binary-encounter-Bethe (BEB) theory on Hartree-Fock orbitals with an ωB97M-V threshold gives gaseous SnH3I (name: trihydridoiodotin) (remark: this method missed its lab check) a peak electron-impact total ionization cross section (TICS) of 10.9 Å². DFT-HSE06 predicts that N_O with added H near the a-Al2O3/a-InGaZnO4 interface (d_int = 2.5 Å (in a-InGaZnO4, from interface #1)) (remark: one site in one model; includes a wider rearrangement of the stack; the passivant doesn't stay bonded at the defect; an unsure charge correction; not checked against measurements) has an E_bind of H (isolated-atom reference, positive = stable against loss of the atom), same charge +4 with and without the atom of 2.71 eV, a detachment energy of hydrogen as a free atom when the Fermi level lies at the valence band edge of amorphous InGaZnO4 of 5.33 eV and an E_b(H) at E_F = midgap of a-InGaZnO4 (vs. free H atom, E_b > 0 means bound) of 4.02 eV. DFT-PBEsol predicts that the band of the antisymmetric C-H stretch of CH3 bonded to C (2 modes per cell) at the reacting site after the step O-H* + Ru(EtCp)(dmpd) → O-Ru(EtCp)* + Hdmpd (dmpd = 2,4-dimethylpentadienyl) on hydroxylated m-HfO2(-111) with 2.3 terminal and 2.3 bridging OH groups per nm² (in-plane cell area of 1.3 nm²) (remark: not checked against measurements; the product may have lower forms) has a per-cell infrared absorption intensity for light polarized normal to the surface of 1.1 km/mol. DFT-r2SCAN gives zirconium trialuminide (space group No. 139) (D0_23, relaxed tension along [100]) a minimum phonon frequency over q-points commensurate with a small supercell at a tensile strain of 10% (excluding acoustic modes at Γ, imaginary given as negative) of 1.35 THz. optB88-vdW//rev-vdW-DF2 gives the reaction Rh(hfac)(CO)2* → Rh(CO)2* + hfac* on Rh(111) precovered with 2.5 CH3 per nm² (1.57 nm² cell, hfac: hexafluoroacetylacetonate) (remark: the same calculation in rev-vdW-DF2 missed its lab check on clean surfaces' barriers; the barrier may be too high, as the path starts above the reactants' lowest state; the search may have missed a lower arrangement of the layer) a reaction barrier measured from the adsorbed reactant of 0.87 eV, a transition-state level on the energy profile, with the gas-phase reactant as zero of -2.80 eV and a transition-state destabilisation relative to the clean surface, both energies referenced to the gas (positive = less stable) of -0.28 eV. DFT-r2SCAN gives an extra N atom in amorphous Ta4N (in one cell, at the most stable site, with nearby atoms Ta 2.08, Ta 2.10, Ta 2.22, Ta 2.31, Ta 2.39, Ta 2.39 Å away, without zero-point energy) (remark: not checked against measurements; a learned potential made the glass) a solution energy per atom at the most stable site relative to N2 gas of -2.78 eV. r²SCAN+rVV10 gives one N atom on free-standing graphene with one divacancy (V2) (at the landing position) (remark: bonds of the sheet break open) a d_⊥ from the sheet midplane of 0.00 angstrom, a Bader effective charge of N of -1.34 e, a site-projected magnetic moment of N inside its PAW sphere of 0.06 μ_B, a shortest distance between the guest N and the C atoms of the sheet of 1.32 angstrom and a maximum atomic displacement in the sheet of 0.26 angstrom. r²SCAN with HSE06 band edges predicts that the W_i defect in silicon carbodiimide nitride (space group No. 41) (remark: a lower state may be missing) has a ZPL (e⁻ capture at q = +1) of 3.85 eV, a reorganisation energy λ for electron capture by a centre of charge +1 of 1.37 eV, an average phonon energy ⟨ħω⟩ for electron trapping at a defect of charge +1 of 59 meV, a lower bound on the HR factor for electron capture at charge +1 of 23.3, a classical CC-diagram barrier to nonradiative electron trapping by a defect of charge +1 of 1.12 eV and an emission linewidth at 300 K for electron capture by the +1 charge state of 0.74 eV.